First-principles data

single Pb atom on S-deficient freestanding monolayer 1H-WS2, one S atom removed from the top surface, adatom binding site reached from the lower side by r2SCAN+rVV10 (remark: this method missed its lab check) => z (mid-plane of the sheet = 0) -3.82 Å
a-Al2O3 with a surface OH coverage of 7.2 per nm², reaction C6H6N* + H2O → aniline + OH* at a full inhibitor layer of aniline (bound by aniline + OH* → C6H6N* + H2O; 4.5 per nm²), 1.11 nm² supercell, gas pressure 10 Pa by transition-state theory on HSE06-D3(BJ)//r2SCAN+rVV10 (remark: r2SCAN+rVV10 missed its lab check on layers' densities and losses; a higher saddle may lie on the way; one patch of a glass that a learned potential made; the loss may only thin the layer; the slab has a lower form) => log10 of the net rate per site in s⁻¹ at 150 °C, ignoring competing reactions -4.9, log10 of the net rate per site in s⁻¹ at 250 °C, ignoring competing reactions -3.8, log10 of the net rate per site in s⁻¹ at 350 °C, ignoring competing reactions -3.1, log10 of the net rate per site in s⁻¹ at 450 °C, ignoring competing reactions -2.5
loss of H⁺ from [Co(H2O2)(O2)(H2O)4]⁺ to give [Co(HO2)(O2)(H2O)4] in water, ligand, in any protonation state: peroxide by ωB97M-V/SMD//B3LYP-D4 with no outer waters and a literature proton hydration energy (remark: this method missed its lab check; the method's mean absolute error on like measurements is 4.1 log units; a ligand is largely a radical, so the oxidation state is only formal) => acid dissociation constant (pKa) at 25 °C 4.4, standard free energy of reaction (ΔG°_r, 25 °C) 24.8 kJ/mol
[Mn(OH)3(H2O)3](aq), six-coordinate octahedral, quintet spin state by ωB97M-V/SMD//B3LYP-D4 with no outer waters => lowest Mn–OH Wiberg bond index 0.52, maximum Mn–OH Wiberg bond index 0.58, lowest Mn–O(H2O) WBI 0.12, greatest Mn–Ow Wiberg index among the water ligands 0.20